DFT results

We ran LAK on r²SCAN geometries on an In atom (neighbours O at 2.17, 2.23, 2.23, 2.26, 2.27, 2.28 and 2.42 Å; nearest metal Ga at 3.07 Å; 4.16 Å from the defect) at an O vacancy (charge +1; the missing O was bonded to 1 In, 1 Ga and 1 Zn; nearest metals Zn at 1.8 Å, In at 1.9 Å, Ga at 2.4 Å, Zn at 3.0 Å and In at 3.3 Å) in amorphous oxide with a metal composition of In:Ga:Zn = 2:1:2 (remark: not checked against measurements; a learned potential made the glass; the isotropic part lacks core polarization; this form is never the stable one in HSE06) and found that its Fermi contact term for ¹¹⁵In is 42.3 MHz, its A$_{min}$(¹¹⁵In) (hyperfine principal value of smallest magnitude) is 41.1 MHz, its A$_{mid}$(¹¹⁵In) (hyperfine principal value of intermediate magnitude) is 41.2 MHz and its ¹¹⁵In HFCC (largest-magnitude principal component) is 44.7 MHz.
We ran DFT-LDA on TiO$_{2}$:La,Ta (rutile, 1 La_Ti + 1 Ta_Ti in 8 f.u.) (lowest-energy configuration in the search, zero-stress geometry, symmetry P1, a ≤ b along the parent rutile axes) (remark: the same calculation in r2SCAN+rVV10 missed its lab check; the rutile cell is partly reconstructed; the cell is polar, so this may be a frozen ferroelectric's response; undoped rutile TiO2 comes out much too soft) and found that its polar soft-mode frequency ω$_{SM}$ along a is 50 cm-1, its soft-mode frequency along the b axis is 235 cm-1, its ω$_{soft}$ (E ∥ c) is 108 cm-1, its ratio of the soft-mode dielectric strength to the ionic permittivity along a is 0.12, its soft-mode dielectric strength normalised to the sum over all polar phonons (E ∥ b) is 0.10 and its soft-mode share of the c-axis lattice permittivity is 0.34.
When Ag on Ga's site in InGaZnO4 [P2/m] (Ga and Zn ordered in rows, charge +1, spin 1/2, about Cs symmetry, nucleus: O with 1 Ag at 1.97 Å and 3 In at 2.23 to 2.37 Å, 3.09 Å from the atom with the most spin) is calculated with PBEsol on HSE06 geometries, the ¹⁷O Fermi contact term is -2.10 MHz, the anisotropic part b of the ¹⁷O hyperfine interaction (A∥ = a$_{iso}$ + 2b) is -3.90 MHz, the C$_{Q}$(¹⁷O) is -7.14 MHz and the site spin magnetisation (Voronoi-cell integration) is 0.015 electrons.
We ran B2GP-PLYP-D3(BJ)//ωB97X-D3(BJ) on dissociative ionization of gaseous TiCl$_{4}$(CO) to TiCl$_{4}$⁺ + CO + 2e⁻ by electron impact (remark: not checked against measurements) and found that its thermochemical threshold E$_{th}$(0 K) is 11.31 eV.
When an O atom (neighbours In at 2.01 Å (which has 4 O), In at 2.07 Å (6 O), In at 2.14 Å (5 O)) in indium zinc oxide (amorphous, 2 In per 1 Zn) (non-defective cell, melt-quench realization 2) is calculated with r²SCAN (remark: not checked against measurements; a learned potential made the glass), the O 1s XPS binding energy shift (initial-state approximation) referenced to the mean of all O sites in the defect-free film is -0.14 eV.
We ran r²SCAN-D4//ωB97X-D3(BJ) on the gas-phase dissociative ionization e⁻ + CaF → Ca + F⁺ + 2 e⁻ (remark: not checked against measurements) and found that its thermochemical threshold E$_{th}$(0 K) is 23.42 eV.
We ran DD-RSH-CAM on W on Zr's site in ZrO2 [P42/nmc] and found that its nearest-neighbor W-O distance (charge state +2) is 1.81 angstrom, its tungsten displacement from the lattice site in the +2 charge state is 0.22 angstrom, its nearest-neighbor W-O distance (charge state +1) is 1.86 angstrom, its tungsten displacement from the lattice site in the +1 charge state is 0.19 angstrom, its nearest-neighbor W-O distance (charge state 0) is 2.02 angstrom and its tungsten displacement from the lattice site in the 0 charge state is 0.00 angstrom.
When an isolated neutral Si–Kr atom pair (lowest-lying state found, unrestricted orbitals) is calculated with scalar-relativistic PBE0 (remark: unlike r2SCAN's), the net number of unpaired spins at a separation of 0.6 Å is 2 and the net number of unpaired spins at a separation of 0.7 Å is 2.
We ran r²SCAN on a freestanding NW (wire axis ∥ [2-1-10], D = 0.44 nm) of hexagonal Ru [P6$_{3}$/mmc, hexagonal] (3 atoms per unit cell) and found that its fraction of bulk bonds broken in the ideal cut (bond cutoff 3.17 Å) is 56 % and its fraction of atoms with CN < CN_bulk in the ideal bulk-truncated structure is 100 %.
When the bimolecular gas-phase abstraction step H + MoCl$_{5}$ → MoCl$_{4}$ + HCl is calculated with transition-state theory with Eckart tunneling on CCSD(T)//ωB97X-D3(BJ) (remark: not checked against measurements; its basis overbinds saddles with such heavy atoms, so the barrier is probably too low), the base-10 logarithm of the limiting high-pressure rate constant k$_{∞}$ in cm³ molecule⁻¹ s⁻¹ at 100 °C is -11.0, the base-10 logarithm of the limiting high-pressure rate constant k$_{∞}$ in cm³ molecule⁻¹ s⁻¹ at 200 °C is -10.9, the base-10 logarithm of the limiting high-pressure rate constant k$_{∞}$ in cm³ molecule⁻¹ s⁻¹ at 300 °C is -10.7 and the base-10 logarithm of the limiting high-pressure rate constant k$_{∞}$ in cm³ molecule⁻¹ s⁻¹ at 400 °C is -10.6.
We ran LAK on r²SCAN geometries on an O atom (bonded to 2 In, 1 Ga and 1 Zn; 3.35 Å from the defect) at interstitial H (charge -1; as H on metal; nearest metals Zn at 1.7 Å, Zn at 1.8 Å, In at 2.4 Å, In at 3.2 Å and Ga at 3.2 Å) in amorphous oxide with a metal composition of In:Ga:Zn = 4:2:3 (remark: such values missed their lab check; a learned potential made the glass; usually not the lowest form at this charge; includes a lasting rearrangement of the glass) and found that its oxygen-17 quadrupolar coupling C_Q is -3.53 MHz.
We ran harmonic transition-state theory on optB88-vdW//rev-vdW-DF2 on Rh(CH3)Cl2* + H* → RhCl2* + CH4* on Rh(111) (remark: the same calculation in rev-vdW-DF2 missed its lab check on barriers) and found that its log10 of the forward rate coefficient in s⁻¹ per surface site at 200 °C, for unit coverages of the reactants is 6.8, its log10 of the forward rate coefficient in s⁻¹ per surface site at 300 °C, for unit coverages of the reactants is 7.8, its log10 of the forward rate coefficient in s⁻¹ per surface site at 400 °C, for unit coverages of the reactants is 8.6 and its log10(k$_{rev}$/s⁻¹) at 300 °C, per site at unit coverages is 4.1.
When monoclinic (P21/c) Hf0.5Zr0.5O2 with Si on 9.38% of the cation sites (stress-free, one quasi-random Zr15Hf14Si3O64 cell) is calculated with HSE (remark: not checked against measurements; the monoclinic phase is strongly distorted), the direction-averaged optical permittivity is 4.29.
We ran transition-state theory on HSE06-D3(BJ)//r²SCAN+rVV10 with a CCSD(T) cluster correction on the reaction O-H* + SiMe3(NHSiMe3) → O-SiMe2(NHSiMe3)* + CH4 (first ligand exchange) on α-cristobalite SiO$_{2}$(101) slab with 4.9 single Si–OH groups per square nanometer of surface (in-plane supercell area of 1.63 nm²) (remark: r2SCAN+rVV10 missed its lab check on barriers) and found that its log10(k/s⁻¹) from the adsorbed state at 100 °C is -14.6, its log10(k/s⁻¹) from the adsorbed state at 200 °C is -9.0, its log10(k/s⁻¹) from the adsorbed state at 300 °C is -5.3 and its log10(k/s⁻¹) from the adsorbed state at 400 °C is -2.8.
We ran HISS on an O vacancy in amorphous In-Zn oxide (In:Zn = 1:3) (153-atom sample no. 7) (remark: a learned potential made the glass; not checked against measurements) and found that its +2/0 transition level depth below the conduction band edge, from the global-minimum site of each charge state is -0.03 eV.
We ran optB88-vdW//rev-vdW-DF2 on the reaction cyclo[CCHCHCHCH]* → CHCHCHCHC* on Si-terminated tetragonal MoSi2(112) (remark: not checked against measurements; the surface itself rearranges) and found that its Δ$_{r}$E for separately adsorbed species is -0.37 eV.
When a C atom (bonded to 3 H and C; 2.9 Å above the adsorbate-free surface's top heavy atom) of intact adsorbed AlEt3 on p(2×1)-O/Mo(110) (0.5 ML, threefold hollow) (adsorption density 0.89 nm⁻²) is calculated with RPBE ΔSCF on r²SCAN+rVV10 geometries (remark: not checked against measurements; at best metastable, as a reacted form is lower), the core-level C 1s binding-energy shift (relative to C bonded to 3 H and C in gaseous AlEt3, after adding the adsorbate-free surface's work function) is -1.09 eV.
We ran PBE0-D3(BJ) on the gas-phase reaction RuCp(dmpd) + NH3 → Ru(dmpd)(NH2) + CpH (dmpd: 2,4-dimethylpentadienyl) and found that its modulus of the imaginary harmonic frequency of the transition structure is 968 cm-1, its breaking N-H bond length in the transition state is 1.461 angstrom, its breaking Ru-C bond length in the transition state is 2.986 angstrom, its length of the incipient C-H bond at the first-order saddle point is 1.261 angstrom and its length of the incipient Ru-N bond at the first-order saddle point is 2.046 angstrom.
When Ni on Sc's site at the superlattice intrinsic stacking fault on (111) in Al3Sc [Pm-3m] (with a shift of 1/3[-1-12]) is calculated with r²SCAN (remark: not checked against measurements; the reference site may not be converged; a lower structure may be missing), the segregation energy at the site closest to the fault plane (negative = bound) is -0.466 eV and the Δγ per 1% of sites (dilute random solution estimate) is -8.3 mJ/m².
When V_Al migration along the CsCl-type NiAl Σ3(111)[1-10] STGB is calculated with r²SCAN (remark: not checked against measurements), the defect formation energy at the boundary minus that of the same defect in bulk NiAl is -0.21 eV.
We ran GGA-PBEsol on randomly distributed substitutional Si on Pt sites in orthorhombic PtSi [Pnma, orthorhombic] (12% of Pt sites, equivalent to 6.0 per 100 total lattice sites) (remark: the perfect host distorts too; many defects may have changed form on relaxing) and found that its typical Pt–Pt NN distance is 2.84 angstrom, its typical d$_{NN}$(Pt→Si) is 2.41 angstrom and its typical Si–Si NN distance is 2.68 angstrom.
We ran B2GP-PLYP-D3(BJ)//ωB97X-D3(BJ) on dissociative electron capture by gaseous ReOCl$_{3}$ to give ReOCl$_{2}$⁻ and atomic chlorine (remark: not checked against measurements) and found that its thermochemical threshold E$_{th}$(0 K) is 1.20 eV.
We ran PBE0-D3(BJ)/SMD//B3LYP-D4 on HF-mediated Si–Ge bond scission in the SiGe model cluster SiH(GeH$_{3}$)(OH)-GeH$_{3}$ in water (3 additional explicit water molecules, 1 M etchant, associative mechanism) (remark: this method missed its lab check; ωB97M-V's barriers for Ge and SiGe are far above those from measured etch rates) and found that its ΔG‡(25 °C, largest rise from reactants or any earlier minimum) is 70.9 kJ/mol and its log10(k$_{Eyring}$/s⁻¹) per bond at 25 °C with 1 mol/L etchant is 0.4.
When layered hexagonal (held flat) AlN with Gd on 16.7% of the cation sites (stress-free, one quasi-random Al40Gd8N48 cell) is calculated with GGA-PBEsol (remark: not checked against measurements), the unit-cell parameter a is 3.429 angstrom and the lattice constant c is 4.363 angstrom.